| Formula | Symmetry | Case | Functional | Remark | Result |
|---|---|---|---|---|---|
| Ni2ZnAl2 | #164 | (0001) slab, 9.7 Å thick | HSE | - | D(E) averaged from about 0.2 eV below to about 0.2 eV above EF 0.368 states/eV per atom |
| HfZrN2 | P63/mmc | (11-20) surface, 4.8 Å film | HSE | - | D(E) averaged from about 0.2 eV below to about 0.2 eV above EF 0.263 states/eV per atom |
| In3B2PAs4 | #44 | (100) slab, 7.6 Å thick | GGA-PBEsol | - | D(E) averaged from about 0.2 eV below to about 0.2 eV above EF 0.137 states/eV per atom |
| TaSn2 | I4/mcm | (101) surface, 4.3 Å film | HSE | doubtful: the cells may differ in a second way, such as a distortion that only some of them made, so their differences needn't come from the stated change | D(E) averaged from about 0.2 eV below to about 0.2 eV above EF 0.573 states/eV per atom |
| Ti3Ir2CuGaAl2 | Amm2 | (010) surface, 12.4 Å film | GGA-PBEsol | - | D(E) averaged from about 0.2 eV below to about 0.2 eV above EF 0.737 states/eV per atom |
| Ba3O | #67 | (110) slab, 6.0 Å thick | HSE | - | D(E) averaged from about 0.2 eV below to about 0.2 eV above EF 0.848 states/eV per atom |
| SrAgBi | #166 | (11-20) slab, 7.5 Å thick | GGA-PBEsol | - | D(E) averaged from about 0.2 eV below to about 0.2 eV above EF 0.381 states/eV per atom |
| SrMgPd2 | #166 | (11-20) slab, 6.8 Å thick | HSE03 | - | D(E) averaged from about 0.2 eV below to about 0.2 eV above EF 0.418 states/eV per atom |
| ZrPt2Si2 | #129 | (100) slab, 7.8 Å thick | GGA-PBEsol | - | D(E) averaged from about 0.2 eV below to about 0.2 eV above EF 0.476 states/eV per atom |
| TaCu2Al | #123 | (110) slab, 4.0 Å thick | HSE | doubtful | D(E) averaged from about 0.2 eV below to about 0.2 eV above EF 0.359 states/eV per atom |
| SrCa2Zn2 | Cmmm | (100) surface, 8.8 Å film | SCAN+rVV10 | doubtful | D(E) averaged from about 0.2 eV below to about 0.2 eV above EF 0.870 states/eV per atom |
| MnRhNiGa | #216 | (110) slab, 8.3 Å thick | r²SCAN+rVV10 | - | D(E) averaged from about 0.2 eV below to about 0.2 eV above EF 0.537 states/eV per atom; spin polarisation near the Fermi level -2.17 %; largest local magnetic moment (spin contribution) 4.166 μ_B |